Calculated properties

Formula & Space group & Method & per-atom electron population of the occupied O(2p) states & Centroid of the occupied O 2p PDOS (E_VBM = 0) [eV] & per-atom electron population of the occupied N(2p) states & Centroid of the occupied N 2p PDOS (E_VBM = 0) [eV] \\
\hline
monoclinic C6H6NO6P & P2_1 & r2SCAN+rVV10 & 4.7 & -3.99 & 1.9 & -7.24 \\